| compound | functional | minimum adsorbate–surface C–Ru distance [Å] | minimum adsorbate–surface O–Ru distance [Å] | maximum C–C bond distance in the adsorbate [Å] | d_C–O of the adsorbed species [Å] |
|---|---|---|---|---|---|
| cyclo[C(C(C)(CH2))CH(O)CC(C)CHCH] adsorbed on Ru(0001) | rev-vdW-DF2 | 1.94 | 1.98 | 1.57 | 1.40 |